First-principles data

r²SCAN+rVV10 run on bare noncrystalline HfO2, reaction Ru(dmbd)(CO)3 → Ru(dmbd)(CO)2* + CO (Ru(dmbd)(CO)3 = tricarbonyl(2,3-dimethylbutadiene)ruthenium), A = 1.19 nm² per cell (remark: one patch of a glass that a learned potential made) finished: reaction energy for desorption of the gaseous product = 0.08 eV
optB88-vdW//r²SCAN+rVV10 run on methyl-terminated amorphous SiO2 with residual OH (2.8 Si-CH3 and 1.4 OH per nm²), a model of SiOCH, reaction O-H* + Mn(EtCp)2 → O-Mn(EtCp)* + EtCpH (Mn(EtCp)2 = bis(ethylcyclopentadienyl)manganese), A = 1.45 nm² per cell (remark: not checked against measurements; one patch of a glass that a learned potential made; the slab may have a lower form) finished: reaction energy for desorption of the gaseous product = 1.03 eV
rev-vdW-DF2//r²SCAN+rVV10 run on bare noncrystalline Al2O3, reaction Ru(PhEt)(Et-chd) → Ru(PhEt)* + Et-chd (Ru(PhEt)(Et-chd) = (1-ethyl-1,4-cyclohexadiene)(ethylbenzene)ruthenium), A = 1.11 nm² per cell (remark: this method missed its lab check on desorption; one patch of a glass that a learned potential made) finished: reaction energy for desorption of the gaseous product = 0.86 eV